With r²SCAN, we obtain for InZnGeN3 (P21) (remark: without LO-TO splitting) a highest zone-center phonon frequency of 734 cm-1. With r²SCAN, we obtain for LiZrRuH6 (F-43m) a largest atomic moment of 0.22 μB, a magnetisation of 0.08 T, a size of the spin polarisation at Fermi level of 51 % and a lead of parallel spins over the best other order of 11 meV per magnetic atom. With a calculation of effective masses (r²SCAN on HSE06's structure, without spin-orbit coupling), we obtain for delafossite GaCuO2 a hole mass in the lightest direction of 1.65 mₑ, a hole mass in the heaviest direction of 4.57 mₑ, a holes' distance to the next band at their edge of 1.00 eV, an electrons' least distance to the next band, among the states near their edge of 3.96 eV and a holes' least distance to the next band, among the states near their edge of 0.69 eV. Calculations on NbTl3Te4 (I-43m) with r²SCAN yield a net magnetic moment of 0.0 μB/atom. With GGA-PBE, we obtain for GaNbTi2B4 (P3m1) a formation energy of -0.9 eV/atom. With r²SCAN+rVV10, we obtain for ZnCuNaTe2 (I-4m2) (remark: without LO-TO splitting) a highest zone-center phonon frequency of 193 cm-1. Calculations on Zr5Si3N (P63/mcm) with r²SCAN yield a volume of 17 Å³/atom. Calculations on TiHgO3 (C2/m) with r²SCAN+D4 yield a net magnetic moment of 0.0 μB/atom. Calculations on Co3Gd2B6 (Cmmm) with r²SCAN yield a density of 7.93 g/cm³, a cohesive energy of 5.87 eV/atom and a states at Fermi level of 0.186 per eV per atom. Calculations on AuLiI4 (P21/c) with r²SCAN+D4 yield a holes' least distance to the next band, among the states near their edge of 0.00 eV, a hole mass in the lightest direction of 1.26 mₑ, a hole mass in the heaviest direction of 4.68 mₑ, a holes' distance to the next band at their edge of 0.13 eV and a limited density-of-states mass of the electrons of 1.02 mₑ. Calculations on Be4ReGe (F-43m) with GGA-PBEsol yield a net magnetic moment of 0.0 μB/atom. With r²SCAN, we obtain for SnTiO4 (I41md) (remark: without LO-TO splitting) a highest zone-center phonon frequency of 780 cm-1. Calculations on AgYbSb2 (P4/nmm) with r²SCAN+rVV10 yield a calculated band gap of 0.0 eV. With optB88-vdW, we obtain for Ta2ReSe6 (Cm) a volume of 22 Å³/atom. Calculations on InCuMg (P63/mmc) (wavelength: 250, thickness: 10) with GGA-PBEsol yield a least plasma energy over polarisations of 6.91 eV, a ratio of the second-greatest to the greatest of the three principal plasma energies of 0.84, a reflectance at 250 nm of 67 %, a plasmonic quality −ε1/ε2 at 250 nm of 1.63, a lightness L* of 91 and a redness a* of -1. Calculations on HgLa2O2S2 (P42/nmc) with HSE yield a volume of 21 Å³/atom.